First-principles data

When a silver atom occupying a platinum lattice site (14-fold site) in CaSc2Pt3 (P4/mmm) (1 in 12) is calculated with WC, the density of states within about 0.4 eV of the Fermi level is 0.534 states/eV per atom.
When a neutral Sn-on-Mg antisite (10-fold site) in Sr2Mg6Sn3 (P31m) (33-atom cell) is calculated with DFT (PBEsol), the density of states within about 0.4 eV of the Fermi level is 0.318 states/eV per atom.
When a tin atom occupying an aluminum lattice site (site 2 of 2) in D022 vanadium trialuminide (I4/mmm) (1 in 27) is calculated with r2SCAN meta-GGA (remark: doubtful: the average over energy may be far from the value at the Fermi level itself, and can even change the other way), the density of states within about 0.4 eV of the Fermi level is 0.220 states/eV per atom.
When neutral antisite tungsten on the molybdenum sublattice in WMoAl2 (P4mm) (32-atom cell) is calculated with r²SCAN+SOC, the density of states within about 0.4 eV of the Fermi level is 0.475 states/eV per atom.
When Nb3Cu2 (I4/mmm) is calculated with r2SCAN meta-GGA, the density of states within about 0.4 eV of the Fermi level is 0.587 states/eV per atom.
We ran HSE06 hybrid DFT on a nickel atom occupying a silicon lattice site in SrMg2Ir4Si4 (I-42m) (1 in 12) and found that its density of states within about 0.4 eV of the Fermi level is 0.304 states/eV per atom.
We ran optB88-vdW on a bismuth atom occupying a niobium lattice site in Rb2NbCl6 (Fm-3m) (1 in 4) (remark: doubtful: the average over energy may be far from the value at the Fermi level itself, and can even change the other way) and found that its density of states within about 0.4 eV of the Fermi level is 0.627 states/eV per atom.
When A15 Ta3Sn is calculated with HISS, the density of states within about 0.4 eV of the Fermi level is 0.716 states/eV per atom.
We ran DFT (PBEsol) on PtAu8Ag6 (R-3) and found that its density of states within about 0.4 eV of the Fermi level is 0.281 states/eV per atom.
When a neutral hafnium interstitial in CuHf2Bi3 (P-4m2) (24-atom cell) is calculated with r²SCAN+SOC, the density of states within about 0.4 eV of the Fermi level is 0.521 states/eV per atom.
When BaSr3Pd (Pm-3m) is calculated with optB88-vdW, the density of states within about 0.4 eV of the Fermi level is 0.825 states/eV per atom.
We ran mBEEF on NbCrPt6 (P4/mmm) and found that its density of states within about 0.4 eV of the Fermi level is 0.655 states/eV per atom, its spin polarisation near the Fermi level is 42.97 % and its largest spin moment on one atom is 3.558 μB.